DFT results

PBEsol+DMFT run on Zr2NbAg [P4/mmm, no. 123] finished: calculated energy gap = 0.0 eV
HSE06 run on AlSc2In [P4/mmm, no. 123] finished: calculated energy gap = 0.0 eV
HSE06 run on Ga2TaNbO8 [Cmmm, no. 65] finished: calculated energy gap = 3.3 eV
HSE06 run on InAlAsSb [P2221, no. 17] finished: calculated energy gap = 0.7 eV
PBEsol run on Fr2MoOBr5 [I4mm, no. 107], fixed Fr2MoOCl5 cell finished: calculated energy gap = 0.3 eV
DD-r2SCANH run on SrYCuSe3 [Cmcm] finished: calculated energy gap = 2.3 eV
HSE12 run on ZnTaVO6 [P1], +1% biaxial strain in the (001) plane finished: calculated energy gap = 4.6 eV
r2SCAN run on NaCaP [F-43m, no. 216] finished: calculated energy gap = 2.2 eV
PBEsol run on AlB5N6 [P3m1, no. 156], +2.25% equibiaxial strain in (0001), other strain components zero finished: calculated energy gap = 3.5 eV
AM05 run on NbMo4Si [Amm2, no. 38], +2% [001] uniaxial strain, lateral dimensions fixed finished: calculated energy gap = 0.0 eV
GW (G0W0 from LDA) run on In2S3 [R-3c], +1.5% shear strain between [0001] and [1-100] finished: calculated energy gap = 1.2 eV [expt.: unstrained In2S3 (β, I41/amd): band gap = 2.0 eV]
r2SCAN+D3(BJ)-ATM run on Al4SiO8 [C2/m, no. 12] finished: calculated energy gap = 5.5 eV [expt.: Al4SiO8 (mullite, Pbam): band gap = 7.7 eV (single crystal, electron energy loss)]
HISS run on PbSnS2 [R-3m, no. 166] finished: calculated energy gap = 0.4 eV [expt.: PbSnS2 (Pnma): optical gap = 1.05 eV]
r2SCAN+rVV10 run on NaBaAgPbSe4 [I-4, no. 82] finished: calculated energy gap = 0.6 eV
HSE06 run on chalcopyrite silver gallium ditelluride finished: calculated energy gap = 1.2 eV [expt.: band gap = 1.35 eV (chalcopyrite)]
GW (G0W0 from r2SCAN) run on CsRb5Au2Br4 [C2/m], -0.5% biaxial strain in the (001) plane finished: calculated energy gap = 5.5 eV